Task: estimate the r²SCAN result for ordered InAs0.5P0.5 (space group P-4m2).
Answer: calculated band gap 0.52 eV

Task: estimate the PET-OMat-S (machine-learned potential) result for Zn6SeS2Te3 (space group P31m).
Answer: volume 25.4 A^3/atom